{"compound": "Mg6CrS8", "space_group": "No. 225", "method": "r2SCAN", "ħω_p [eV]": 1.36, "rms Fermi velocity ⟨v_F²⟩^(1/2) [×10⁵ m/s]": 1.37, "ρ0λ product [×10⁻¹⁶ Ω m²]": 39.0, "transport spin polarization Pt [%]": 26}
{"compound": "Co3PtN", "space_group": "No. 221", "method": "r2SCAN", "ħω_p [eV]": 3.57, "rms Fermi velocity ⟨v_F²⟩^(1/2) [×10⁵ m/s]": 2.43, "ρ0λ product [×10⁻¹⁶ Ω m²]": 11.2, "transport spin polarization Pt [%]": -10}
{"compound": "Na2CrSe3", "space_group": "No. 12", "method": "r2SCAN", "ħω_p [eV]": 0.98, "rms Fermi velocity ⟨v_F²⟩^(1/2) [×10⁵ m/s]": 1.68, "ρ0λ product [×10⁻¹⁶ Ω m²]": 94.4, "min. plasma freq. [eV]": 0.79, "largest intraband plasma frequency [eV]": 1.11, "resistivity–mean free path product along the best axis [×10⁻¹⁶ Ω m²]": 73.0}
{"compound": "Y4Bi3", "space_group": "No. 220", "method": "r2SCAN+rVV10", "ħω_p [eV]": 0.98, "rms Fermi velocity ⟨v_F²⟩^(1/2) [×10⁵ m/s]": 2.07, "ρ0λ product [×10⁻¹⁶ Ω m²]": 118, "transport spin polarization Pt [%]": 82}
{"compound": "Rb3Li2ZnF9", "space_group": "No. 164", "method": "r2SCAN", "ħω_p [eV]": 0.61, "rms Fermi velocity ⟨v_F²⟩^(1/2) [×10⁵ m/s]": 0.64, "ρ0λ product [×10⁻¹⁶ Ω m²]": 93.4, "min. plasma freq. [eV]": 0.52, "largest intraband plasma frequency [eV]": 0.65, "resistivity–mean free path product along the best axis [×10⁻¹⁶ Ω m²]": 82.1}
{"compound": "Hf2TiRu", "space_group": "No. 123", "method": "r2SCAN", "ħω_p [eV]": 3.54, "rms Fermi velocity ⟨v_F²⟩^(1/2) [×10⁵ m/s]": 2.93, "ρ0λ product [×10⁻¹⁶ Ω m²]": 13.1, "min. plasma freq. [eV]": 2.89, "largest intraband plasma frequency [eV]": 3.83, "resistivity–mean free path product along the best axis [×10⁻¹⁶ Ω m²]": 11.1}
{"compound": "Ca8MgZn2", "space_group": "No. 12", "method": "r2SCAN", "ħω_p [eV]": 2.54, "rms Fermi velocity ⟨v_F²⟩^(1/2) [×10⁵ m/s]": 3.41, "ρ0λ product [×10⁻¹⁶ Ω m²]": 28.8, "min. plasma freq. [eV]": 2.25, "largest intraband plasma frequency [eV]": 2.88, "resistivity–mean free path product along the best axis [×10⁻¹⁶ Ω m²]": 24.9}
{"compound": "ScCo2Ga3", "space_group": "No. 63", "method": "r2SCAN", "ħω_p [eV]": 3.05, "rms Fermi velocity ⟨v_F²⟩^(1/2) [×10⁵ m/s]": 3.28, "ρ0λ product [×10⁻¹⁶ Ω m²]": 18.4, "min. plasma freq. [eV]": 2.89, "largest intraband plasma frequency [eV]": 3.29, "resistivity–mean free path product along the best axis [×10⁻¹⁶ Ω m²]": 15.6}
{"compound": "La3NiRh2In2Sn", "space_group": "Amm2", "method": "r2SCAN", "ħω_p [eV]": 2.70, "rms Fermi velocity ⟨v_F²⟩^(1/2) [×10⁵ m/s]": 3.24, "ρ0λ product [×10⁻¹⁶ Ω m²]": 23.7, "min. plasma freq. [eV]": 2.20, "largest intraband plasma frequency [eV]": 3.45, "resistivity–mean free path product along the best axis [×10⁻¹⁶ Ω m²]": 14.6}
{"compound": "ScPtGa", "space_group": "No. 62", "method": "r2SCAN", "ħω_p [eV]": 4.65, "rms Fermi velocity ⟨v_F²⟩^(1/2) [×10⁵ m/s]": 5.73, "ρ0λ product [×10⁻¹⁶ Ω m²]": 13.7, "min. plasma freq. [eV]": 3.68, "largest intraband plasma frequency [eV]": 5.51, "resistivity–mean free path product along the best axis [×10⁻¹⁶ Ω m²]": 9.66}
{"compound": "Y2Rh12Si7", "space_group": "No. 147", "method": "r2SCAN", "ħω_p [eV]": 2.46, "rms Fermi velocity ⟨v_F²⟩^(1/2) [×10⁵ m/s]": 3.44, "ρ0λ product [×10⁻¹⁶ Ω m²]": 29.8, "min. plasma freq. [eV]": 2.18, "largest intraband plasma frequency [eV]": 2.95, "resistivity–mean free path product along the best axis [×10⁻¹⁶ Ω m²]": 21.8}
{"compound": "FeRh2", "space_group": "Cmmm", "method": "r2SCAN", "ħω_p [eV]": 4.25, "rms Fermi velocity ⟨v_F²⟩^(1/2) [×10⁵ m/s]": 3.19, "ρ0λ product [×10⁻¹⁶ Ω m²]": 9.49, "min. plasma freq. [eV]": 2.91, "largest intraband plasma frequency [eV]": 5.09, "resistivity–mean free path product along the best axis [×10⁻¹⁶ Ω m²]": 6.75}
{"compound": "Y3Ni8In", "space_group": "No. 160", "method": "r2SCAN", "ħω_p [eV]": 2.48, "rms Fermi velocity ⟨v_F²⟩^(1/2) [×10⁵ m/s]": 2.21, "ρ0λ product [×10⁻¹⁶ Ω m²]": 18.7, "min. plasma freq. [eV]": 2.19, "largest intraband plasma frequency [eV]": 2.61, "resistivity–mean free path product along the best axis [×10⁻¹⁶ Ω m²]": 17.2}
{"compound": "Rh2IrTe6", "space_group": "No. 12", "method": "r2SCAN", "ħω_p [eV]": 2.04, "rms Fermi velocity ⟨v_F²⟩^(1/2) [×10⁵ m/s]": 4.91, "ρ0λ product [×10⁻¹⁶ Ω m²]": 61.7, "min. plasma freq. [eV]": 1.08, "largest intraband plasma frequency [eV]": 2.38, "resistivity–mean free path product along the best axis [×10⁻¹⁶ Ω m²]": 43.4}
{"compound": "Ti3Zn2Al", "space_group": "No. 123", "method": "r2SCAN", "ħω_p [eV]": 2.58, "rms Fermi velocity ⟨v_F²⟩^(1/2) [×10⁵ m/s]": 3.13, "ρ0λ product [×10⁻¹⁶ Ω m²]": 26.0, "min. plasma freq. [eV]": 2.57, "largest intraband plasma frequency [eV]": 2.58, "resistivity–mean free path product along the best axis [×10⁻¹⁶ Ω m²]": 25.5}
{"compound": "Ag6Au5", "space_group": "C2/m", "method": "r2SCAN", "ħω_p [eV]": 6.82, "rms Fermi velocity ⟨v_F²⟩^(1/2) [×10⁵ m/s]": 11.0, "ρ0λ product [×10⁻¹⁶ Ω m²]": 12.1, "min. plasma freq. [eV]": 5.58, "largest intraband plasma frequency [eV]": 7.72, "resistivity–mean free path product along the best axis [×10⁻¹⁶ Ω m²]": 9.85}